Compound  Case  Method  Remark  Nuclear quadrupole coupling constant C_Q of ¹⁷O [MHz]
am-InGaZnO4  O atom (bonded to 1 In, 1 Ga and 1 Zn; 3.09 Å from the defect) at interstitial H (charge +1; as a hydroxyl; nearest metals Zn at 2.3 Å, Ga at 2.4 Å, Zn at 2.8 Å, In at 3.0 Å and Ga at 3.1 Å)  HSE06 on r2SCAN geometries  such values missed their lab check; a learned potential made the glass; the structure isn't a minimum in HSE06; includes a lasting rearrangement of the glass  5.38